First-principles data

crystal, symmetry, case, expt., method, result
Mo2NiPt3, "Pmmn, #59", "neutral missing Ni atom, in the nickel-rich limit", -, DFT-r2SCAN, defect formation energy 2.06 eV
Ba5VMo4O20, "P-1, #2", -, -, r2SCAN+U, average volume per atom 16.7 Å³/atom
ordered Sc2Se0.5S2.5, "C2/m, #12", -, -, "derived from HSE06, and from the study of doping limits (r2SCAN, against HSE06's band edges)", width of the Fermi-level window between the doping limits 1.11 eV
Bi3HfGeTa11O36, "P1, #1", -, -, r2SCANh, formation energy -2.80 eV/atom
Ga2Ti5O3, "P3m1, #156", -, -, DFT-r2SCAN, net spin moment 0.00 μB/atom
Sc6HfZr2N6(0001), "P-31m, #162", -, -, r2SCAN+rVV10, γ_surf 1.72 J m⁻²
wadsleyite (Mg2SiO4), Imma, -, "Mg2SiO4 (forsterite, Pnma): band gap = 8.7 eV (300 K, normal-incidence specular reflectance)", G0W0 with the Bethe-Salpeter equation (from r2SCAN), theoretical optical gap E_opt from G_0W_0 plus the Bethe-Salpeter equation 7.80 eV; G0W0-BSE energy of the first direct exciton 7.81 eV; theoretical exciton binding energy included in the optical gap 0.56 eV
Y4Pd3, "I-43d, #220", -, -, DFT-r2SCAN, net spin moment 0.00 μB/atom